Computed values

When an R-type BN bilayer whose stacking order changes from Ab Bc to Ab Ca as one layer slides over the other (ε_biaxial = +1%, registry given bottom first, anions in caps) is calculated with optB86b-vdW (remark: the same calculation in r2SCAN+rVV10 missed its lab check; sensitive to the choice of valence shells), the shear domain-wall width w from the Frenkel-Kontorova (FK) model is 6.64 nm.

When a free-standing (100) film of 6 cation layers cut from β (C2/m) Ga2O3 (indexed on a 12.2 × 3.0 × 5.8 Å cell, at -2% biaxial strain, bare) is calculated with r²SCAN+rVV10 (remark: not checked against measurements), the layer-averaged cation Bader charge (cation layer 1 from the surface, mean of top and bottom) is 1.93 e, the layer-averaged cation Bader charge (cation layer 2 from the surface, mean of top and bottom) is 1.96 e and the layer-averaged cation Bader charge (cation layer 3 from the surface, mean of top and bottom) is 1.96 e.

We ran r²SCAN on Ni interstitial in a-Ni60Nb40 (geometry-optimized from the largest cavities, site average) (remark: not checked against measurements; a learned potential made the glass) and found that its solution energy referenced to bulk Ni is 0.12 eV.

We ran PBEsol on rescaled r²SCAN geometries on a free-standing 1.32 nm diameter [100] nanowire of Ta [Im-3m] (25 atoms per repeat, 300 K, current along the wire) (remark: not checked against measurements; functionals differ widely on its moments) and found that its ballistic conductance G with a rigid -0.2 eV shift of the Fermi level is 25.1 G₀, its ballistic conductance G with a rigid -0.1 eV shift of the Fermi level is 27.6 G₀, its ballistic conductance G with a rigid +0.1 eV shift of the Fermi level is 23.1 G₀ and its ballistic conductance G with a rigid +0.2 eV shift of the Fermi level is 21.3 G₀.

When a nearest-neighbor Zn_Si–V_Si pair in diamond cubic Si (charge -1, spin 1/2, about Cs symmetry, nucleus: Si with 4 Si at 2.35 to 2.36 Å, 8.74 Å from the atom with the most spin, mean of 2 alike) is calculated with PBEsol on HSE06 geometries, the spin density integrated over the atom's Voronoi cell is 0.018 electrons.

When reacted F2 (split into 2 × F (on Si)) on dried amorphous SiO2, with strained, exposed Si and 1.4 free OH per nm² (coverage 0.69 per nm²) is calculated with r²SCAN on r²SCAN+rVV10 geometries (remark: one small patch, and a learned potential made the glass; the surface is metastable, as it has a lower form; other products may be lower), the vacuum-level shift upon adsorption (vs. the adsorbate-free surface) is 0.34 eV.

We ran scalar-relativistic r²SCAN on the isolated neutral Ca–Mn diatomic system (most stable electronic state found) and found that its energy gap between the two lowest electronic configurations found at 0.3 Å is 0.81 eV, its energy gap between the two lowest electronic configurations found at 0.35 Å is 0.97 eV, its energy gap between the two lowest electronic configurations found at 0.4 Å is 0.70 eV, its energy gap between the two lowest electronic configurations found at 0.45 Å is 0.40 eV, its energy gap between the two lowest electronic configurations found at 0.5 Å is 0.15 eV and its energy gap between the two lowest electronic configurations found at 0.9 Å is 0.89 eV.

When vacancy-compensated antipolar Pbca-ZrO2 (12.5 cation% Gd, 6.25 cation% Ce, 3.12% of O sites vacant) (zero stress, one Zr26Gd4Ce2O62 special quasirandom structure (SQS)) is calculated with r²SCAN+rVV10 (remark: not checked against measurements; the antipolar phase is strongly distorted), the relative energy (monoclinic phase = 0) is -12.8 meV per formula unit.

We ran HSE06 on r²SCAN geometries on an O atom (bonded to 1 In, 1 Ga and 2 Zn; 3.79 Å from the defect) at interstitial H (charge +1; as a hydroxyl; nearest metals In at 2.6 Å, In at 2.6 Å, In at 3.0 Å, Ga at 3.0 Å and Zn at 3.3 Å) in low-density amorphous InGaZnO4 (4.75 g/cm³) (remark: such values missed their lab check; a learned potential made the glass) and found that its nuclear quadrupole coupling constant C_Q of ¹⁷O is 3.02 MHz.

When the surface reaction CH3CC* → CH2CC* + H* on the Si-terminated MnP-type RhSi(011) surface (axes b < a < c) is calculated with optB88-vdW//rev-vdW-DF2 (remark: the same calculation in rev-vdW-DF2 missed its lab check), the energy barrier for the surface reaction from the adsorbed initial state is 1.77 eV.

When F on O's site in amorphous In-Ga-Zn oxide (In:Ga:Zn = 2:1:2) (at an O site originally bonded to Ga at 1.90 Å, In at 2.04 Å, In at 2.11 Å, Fermi level at the conduction band minimum, against ½F2 and ½O2) is calculated with r²SCAN (remark: a learned potential made the glass; not checked against measurements; one site in one model; in a larger cell the conduction band may take its electrons), the formation energy at charge -1 is 0.51 eV.

We ran PBEsol + a Boltzmann-Landauer line model on a polycrystalline C54 TiSi2 interconnect line with a 1 nm nonconducting liner (trench twice as deep as wide, 295 K, diffuse walls, no grain boundaries) (remark: not checked against measurements; some of the line model's inputs missed their lab checks) and found that its R_line per unit length at trench CD = 12 nm is 842 Ω/μm.

When an In atom (bonded to 5 O; 3.84 Å from the defect) at an O vacancy holding one H (charge +1; as H on metal; the missing O was bonded to 1 Ga and 3 Zn; nearest metals Ga at 1.7 Å, Zn at 2.1 Å, Zn at 2.4 Å, Zn at 2.8 Å and Zn at 3.3 Å) in amorphous In-Ga-Zn oxide (In:Ga:Zn = 1:3:6) is calculated with r²SCAN (remark: not checked against measurements; a learned potential made the glass; without the cell's charged background, about 0.2 eV higher per unit of positive charge; with the core hole its sign may differ), the initial-state indium 1s core-electron binding energy minus its mean value in the film without defects is 0.22 eV and the initial-state In 1s core-level shift (CLS) from the same atom's binding energy in the pristine structure is 0.02 eV.

We ran harmonic transition-state theory on optB88-vdW//rev-vdW-DF2 on *MoF6 → *MoF5 + *F over Mo(111) (remark: the same calculation in rev-vdW-DF2 missed its lab check on barriers; the saddle is mainly another motion than the bond's breaking) and found that its log10 of the rate constant of the forward reaction in s⁻¹ at 200 °C is 10.6, its log10 of the rate constant of the forward reaction in s⁻¹ at 300 °C is 10.7, its log10 of the rate constant of the forward reaction in s⁻¹ at 400 °C is 10.8, its log10 kb (s⁻¹ per site, unit coverages) at 300 °C is -6.5 and its log10 of the reaction probability per gas-surface collision at 300 °C is 0.0.

When the reaction Si-N + H2O → Si-OH + H-N of one molecule with one Si-N bond in Si-rich hydrogenated amorphous silicon nitride (a-SiN:H, 13 at.% H, Si52N56H16 supercell) (at one 1.73 Å bond picked as typical, with the attacked Si bonded to 1 H, 2 N and 1 Si, and the leaving N to 3 Si at angles of 108° and 127° to the bond) is calculated with transition-state theory on r²SCAN+rVV10 (remark: not checked against measurements; the glass is a bond-switching model; other bonds change too; includes the molecule's move from another atom, where it may react more easily; the attacked bond doesn't fully break; no tunnelling or back reaction), the lg A at 25 °C (prefactor A in s⁻¹, incl. ZPVE contribution) is 14.8, the log₁₀ k (k in s⁻¹, from the reactant complex, 400 °C) is -0.8, the lg A at 400 °C (prefactor A in s⁻¹, incl. ZPVE contribution) is 13.6, the log₁₀ k (k in s⁻¹, from the reactant complex, 900 °C) is 5.0 and the lg A at 900 °C (prefactor A in s⁻¹, incl. ZPVE contribution) is 13.3.

When the point defect Ti_C in cubic C [No. 227] (ground-state configuration in each charge state) is calculated with HSE06, the (+1/0) level relative to the valence band maximum is 0.04 eV, the d(ET − EV)/dp, +1/0 level is 0 meV/GPa and the pressure coefficient of the (+1/0) transition level relative to the conduction band, as depth below the CBM is 6 meV/GPa.

We ran scalar-relativistic MP2 on the isolated neutral Co–Ba diatomic system (most stable electronic state found within the spin-unrestricted approach) (remark: unlike r2SCAN's) and found that its net number of unpaired electrons at 0.45 Å is 3.

We ran optB88-vdW//r²SCAN+rVV10 on an inhibitor layer of pyridine (bound by pyridine → C5H4N* + ½ H2) on pristine TiN(100) (1.78 nm² supercell) (remark: r2SCAN+rVV10 missed its lab check on layers' densities and losses; its electronic state is in doubt) and found that its saturation packing density, limited by available sites or by a loss of over 0.5 eV in energy gain relative to the first molecule is 5.0 molecules per nm².

When polar orthorhombic Hf0.5Zr0.5O2 whose cation sites are 6.25% Y and 6.25% Sc, with 3.12% of the O sites vacant to compensate (σ = 0, Hf14Zr14Y2Sc2O62 SQS (one configuration), monodomain, direction 1 = longest axis, direction 3 = +P defined from the fluorite structure) is calculated with HSE06 (remark: not checked against measurements; the polar phase is strongly distorted), the piezoelectric tensor component e31 is 3.33 C m⁻², the piezoelectric tensor component e32 is -0.84 C m⁻², the piezoelectric tensor component e15 is 0.13 C m⁻² and the piezoelectric tensor component e24 is 0.83 C m⁻².

We ran r²SCAN on an O atom (bonded to 1 In and 3 Zn at 1.93 to 2.22 Å) in amorphous oxide of In and Zn in the atomic ratio 1:2 (melt-quench model no. 1, without defects) (remark: such values missed their lab check; a learned potential made the glass) and found that its nuclear quadrupole coupling constant C_Q of ¹⁷O is 2.00 MHz and its η (EFG) is 0.60.

When Cu on In's site in bixbyite In2O3 [Ia-3] (on the In site with 6 O neighbours at a mean 2.18 Å, net spin 2 μB at charge 0 and 1 μB at charge -1, in a metastable form at charge -1) is calculated with HISS + one-dimensional multiphonon theory with HSE06 coupling (remark: from an extrapolated curve; such values missed their lab check badly, and real capture can be far faster), the direct MPE electron capture cross section at 300 K (initial charge 0) is 7.1e-17 cm².

We ran harmonic transition-state theory on rev-vdW-DF2 on the reaction cyclo[CH2CH2CH2CH2CH2]* → cyclo[CH2CH2CH2CH2CH]* + H* on Mo/N-terminated β-Mo2N(001) (remark: this method missed its lab check on barriers) and found that its log10 of the rate constant of the forward reaction in s⁻¹ at 200 °C is 6.7, its log10 of the rate constant of the forward reaction in s⁻¹ at 300 °C is 7.7, its log10 of the rate constant of the forward reaction in s⁻¹ at 400 °C is 8.5, its log10 kb (s⁻¹ per site, unit coverages) at 300 °C is 5.5 and its log10 of the reaction probability per gas-surface collision at 300 °C is -2.9.

We ran r²SCAN on an O atom (bonded to 1 In, 1 Ga and 2 Zn; 2.70 Å from the defect) at interstitial H (charge +1; as a hydroxyl; nearest metals Zn at 2.3 Å, Ga at 2.4 Å, Zn at 2.9 Å, Zn at 3.0 Å and In at 3.0 Å) in amorphous phase of In-Ga-Zn-O with 2:1:1 cation stoichiometry (remark: not checked against measurements; a learned potential made the glass; the structure isn't a minimum in HSE06; without the cell's charged background, about 0.2 eV higher per unit of positive charge; with the core hole its sign may differ) and found that its initial-state oxygen 1s core-electron binding energy minus its mean value in the film without defects is 0.40 eV and its initial-state O 1s core-level shift (CLS) from the same atom's binding energy in the pristine structure is -0.15 eV.

When F on O's site in amorphous Ga-Zn oxide (Ga:Zn = 2:1) (at an O site originally bonded to Ga at 1.89 Å, Ga at 1.93 Å, Ga at 1.96 Å) is calculated with HSE06 (remark: a learned potential made the glass; not checked against measurements; one site in one model), the O-vacancy filling reaction energy vs. ½F2 (q_empty = 0, q_filled = +1, EF at CBM, favorable below zero) is -4.70 eV and the O-vacancy filling reaction energy vs. ½F2 (q_empty = +2, q_filled = +1, EF at CBM, favorable below zero) is -4.35 eV.